First-principles data

Within rev-vdW-DF2, Ti(N(CH3)2)2Cl2 adsorbed on Al-terminated γ-TiAl(110) precovered with 7.3 Cl per nm² (1.37 nm² cell) (remark: the surface itself rearranges; the layer rearranges into a lower form than its reference; the layer has a lower arrangement that the search missed; the search may have missed a lower arrangement of the layer; may include a further rebuilding of the surface; the layer is metastable) is found to have a shortest bond from adsorbate Cl to surface Al of 2.50 Å, a Ti-N bond length within the adsorbate of 1.86 Å, a longest C-N bond length within the adsorbate of 1.46 Å and a longest Ti-Cl bond length within the adsorbate of 2.35 Å. Within rev-vdW-DF2, atomic Cl on Al–Ni-terminated NiAl(110) in the presence of 7.5 adsorbed CH3 per nm² (0.94 nm² cell) (remark: the layer has a lower arrangement that the search missed) is found to have a shortest bond from adsorbate Cl to surface Al of 2.26 Å.